First-principles data

We ran r2SCAN on PdAg3H in P4/mmm, no. 123 and found that its average volume per atom is 13.9 Å3/atom.

When In4SeS3 in Cc is calculated with a fit to the RPA's screening (on r²SCAN's bands), the screening parameter μ is 1.21 Å⁻¹.

We ran r²SCAN+rVV10 on Na2ThBr6 in Pnnm, no. 58 and found that its formation energy from the elements is -1.88 eV atom⁻¹.

When Lu9Cr3Sb4O28 in P2, no. 3 is calculated with r²SCAN+U, the volumetric mass density is 8.40 g cm⁻³ and the formation energy with respect to competing phases is 19 meV/atom.